Computed values

| Crystal | Space group | Case | Theory | Remark | Result |
|---|---|---|---|---|---|
| Rh₃Te₄ | No. 12 | r2SCAN-relaxed structure, b < c < a | r2SCAN with spin–orbit coupling + Boltzmann transport with a constant mean free path | the same calculation in r2SCAN missed its lab check; a component's sign depends on the scattering that is assumed | orientation-averaged normal Hall coefficient at 295 K (low field, negative for n-type conduction) 4.72 ×10⁻¹⁰ m³/C |
| TiPdGe | No. 189 | after r2SCAN structural relaxation | r2SCAN + Boltzmann transport with a constant relaxation time | this method missed its lab check on Hall coefficients for a constant mean free path; the mean Hall coefficient's sign depends on the scattering that is assumed | ordinary Hall coefficient R0 at 295 K in a weak field parallel to a (negative for electron-like carriers) 23.8 ×10⁻¹⁰ m³/C; weak-field ordinary Hall constant at 295 K for a c-axis field (positive if hole-like) 20.3 ×10⁻¹⁰ m³/C; orientation-averaged normal Hall coefficient at 295 K (low field, negative for n-type conduction) 22.6 ×10⁻¹⁰ m³/C |